Crystal & Space group & System & Theory & Remark & Result \\
\hline
magnesium carbodiimide (MgCN$_{2}$) & C2/m & (010) facet & r²SCAN+rVV10 & - & surface energy γ 0.7 J m⁻² \\
Mn5Ni5Ga2 & Amm2 & - & DFT-r2SCAN & - & cell volume per atom 13 Å^3/atom \\
Rb$_{4}$NaGeO$_{3}$(NH)(NH$_{2}$) & P$\bar{1}$ & - & DFT-HSE06 & - & computed smallest direct band-gap energy E$_{g}$,dir 3.14 eV \\
(C2H5ON)(As4O6) & P-1 & - & r²SCAN+D4 & - & formation energy per atom -0.9 eV atom⁻¹ \\
Ni$_{6}$CuGa & P4/mmm & - & DFT-r2SCAN & - & crystallographic density D$_{x}$ 9.25 g/cc; E$_{hull}$ (compound itself excluded from the hull) 39 meV per atom; cohesion energy 4.43 eV atom⁻¹; DOS at E$_{F}$ 0.75 per eV per atom \\
Ti$_{3}$AuSb$_{5}$ & P2$_{1}$/m & - & r²SCAN+rVV10 & - & crystallographic density D$_{x}$ 8.31 g/cc; E$_{hull}$ (compound itself excluded from the hull) 72 meV per atom; cohesion energy 4.00 eV atom⁻¹; DOS at E$_{F}$ 0.58 per eV per atom \\
ZrRuP$_{2}$ & P6$_{3}$/mmc & - & r²SCAN+rVV10 & - & computed bandgap energy 0.0 eV \\
Sb$_{5}$B$_{22}$N$_{22}$H$_{2}$Br$_{7}$F$_{2}$ & P1 & (017) facet & r²SCAN+rVV10 & may be polar & surface energy γ 0.3 J m⁻² \\
YCr$_{2}$Si$_{2}$ & I4/mmm & j: 0.8, double counting: fixed, bands: r2scan, kelvin: 600 & r²SCAN+DMFT at 600 K with J = 0.8 eV and a fixed double counting, paramagnetic & - & computed paramagnetic-phase band gap from dynamical mean-field theory 0.0 eV; maximum persistent local magnetic moment along one axis in the paramagnetic state (DMFT) 2.74 μB; largest DMFT instantaneous local moment m$_{inst}$ along the spin quantisation axis 3.24 μB \\
Sc$_{3}$InN$_{4}$ & P4/nmm & - & DFT-r2SCAN & - & crystallographic density D$_{x}$ 5.43 g/cc; E$_{hull}$ (compound itself excluded from the hull) 52 meV per atom; cohesion energy 5.81 eV atom⁻¹ \\
CuInO(AsO$_{4}$) & P$\bar{1}$ & - & r²SCAN+rVV10 & - & formation energy per atom -1.4 eV atom⁻¹ \\
MnAlZrO$_{5}$ & P2$_{1}$/c & - & DFT-HSE06 & - & computed smallest direct band-gap energy E$_{g}$,dir 2.72 eV; crystallographic density D$_{x}$ 5.15 g/cc \\
HfP$_{2}$Se$_{6}$ & P$\bar{3}$1c & - & r²SCAN+rVV10 & - & net spin moment 0.0 μB per atom \\
ScSbN & I4/mmm & - & r²SCAN+rVV10 & - & net spin moment 0.0 μB per atom \\
antifluorite Na2Se & Fm-3m & - & SCAN & - & net spin moment 0.0 μB per atom \\
Si$_{2}$BAs & I$\bar{4}$2d & - & QSGW & - & computed bandgap energy 0.9 eV \\
BaSr$_{5}$O$_{6}$ & C2/m & - & DFT-HSE06 & - & computed bandgap energy 4.4 eV \\
Mn$_{2}$MoAl & Fm$\bar{3}$m & - & DFT-r2SCAN & - & maximum on-site magnetic moment 3.40 μB; magnetisation μ$_{0M}$ 1.07 T; abs(P(E$_{F}$)) 16 %; lowest energy among non-FM spin configurations, referenced to FM 110 meV per magnetic atom \\
Ni12Be5AlSi6 & P3 & - & DFT-r2SCAN & - & formation energy per atom -0.5 eV atom⁻¹ \\
YMn2CmO3Se2 & C222, no. 21 & - & DFT-HSE06 & - & computed smallest direct band-gap energy E$_{g}$,dir 3.01 eV \\
Fe2Pd3Ge3 & P63/mcm & double counting: fixed, bands: r2scan, kelvin: 600 & r²SCAN+DMFT at 600 K with a fixed double counting & - & minimum of the magnetic-ion character at the VBM and at the CBM (DMFT, 0 if gapless or if the gap is set by a wide band) 0.00 % \\
C$_{5}$H$_{4}$ & P1 & - & diffusion Monte Carlo on cohesion (with LDA's fixed nodes, against r²SCAN+rVV10) & - & DMC correction to E$_{coh}$ -0.03 eV atom⁻¹ \\
Co$_{2}$GaF$_{7}$ & P2$_{1}$2$_{1}$2 & - & r²SCAN+U & - & cell volume per atom 11 Å^3/atom \\
CrTi2N3 & Immm & double counting: following, bands: r2scan, kelvin: 600 & r²SCAN+DMFT at 600 K & - & minimum of the magnetic-ion character at the VBM and at the CBM (DMFT, 0 if gapless or if the gap is set by a wide band) 0.00 % \\